DFT results

Calculations on Li2MnF5 (C2/c) with hybrid DFT (HSE06) yield a theoretical largest eigenvalue gap in the neighborhood of the Fermi level of 4.340 eV, a theoretical highest occupied to lowest unoccupied eigenvalue gap of 4.340 eV and a maximum atom-resolved spin moment of 3.458 μB.
With PET-OMAD-S (machine-learned potential), we obtain for Pd6Au5Zn (Immm) an arithmetic mean of the Voigt and Reuss shear moduli of 42.17 GPa, a Hill-averaged Young's modulus of 117.0 GPa and a Poisson's ratio (Voigt–Reuss–Hill average) of 0.388.
Calculations on La₂Au (001) (Pnma, #62) (9.4 Å thick layer) with DFT (PBEsol) yield a WF of 2.62 eV.
Calculations on neutral V(La) in LaNi₃Zn₂ (P6/mmm, #191) (36-atom supercell, referenced to the pure elements) with PET-OMat-S (machine-learned potential) yield a formation energy E_f of 1.76 eV.
Calculations on Ca₂MnRe₃O₁₆ (Cm, #8) with DD-r2SCANH+SOC yield a theoretical bandgap of 5.26 eV.
Calculations on the (001) surface of Ag3Al (C2/c) (9.4 Å film) with r2SCAN+D3(BJ) yield a WF of 4.57 eV.
With DFT (r2SCAN), we obtain for CsAuTe (001) (Pmma, #51) (21.8 Å thick layer) an ionization potential (IP) of 3.58 eV.
Calculations on Ca₃Mg₂Ga (010) (Cmmm, #65) (16.1 Å thick layer) with r2SCAN+SOC (remark: doubtful: it includes the strain energy of another functional's geometry) yield a surface energy of 0.65 J/m².
Calculations on a slab cut parallel to the (010) plane of AlCu (thickness ≈ 8 Å, indices referred to the ordered cell) with MS0 yield a WF of 4.60 eV.
With TASK, we obtain for the (100) surface of TlHBr2 (I4/mcm) (3.7 Å film) an EA of 2.02 eV.
Calculations on neutral V(P) (site 1 of 2) in Sr₄P₂ClBr (P2/m, #10) (simulation box of 32 atoms) with DD-RSH-CAM (remark: doubtful) yield a M_tot per cell of 0.500 μB and a maximum atom-resolved spin moment of 0.010 μB.
With HISS, we obtain for neutral Rh(Mg) in Mg₂RhAu (Fm3̄m, #225) (simulation box of 32 atoms) a near-Fermi-level density of states (DOS, window half-width ≈ 0.4 eV) of 0.341 states/eV per atom.
Calculations on neutral Ga(P) (site 6 of 8) in In₄Ga₃AlP₈ (Pm, #6) (32-atom supercell, referenced to the pure elements) with hybrid DFT (HSE06) (remark: doubtful: it includes the strain energy of another functional's geometry) yield a formation energy E_f of 3.24 eV.
Calculations on Co₄Pd₃ (010) (Immm, #71) (8.8 Å thick layer) with MEAM (force field) yield a surface energy of 2.03 J/m².
Calculations on neutral Gaᵢ in AuGa₂Se₄ (P4̄2m, #111) (28-atom supercell, referenced to the pure elements) with PET-MAD-S 1.6 (machine-learned potential) yield a formation energy E_f of -1.92 eV.
With DFT (r2SCAN), we obtain for Ni(Rh) in LaRhSb₂ (C2/m, #12) (1/8 substitution) a substitutional energy of 0.28 eV.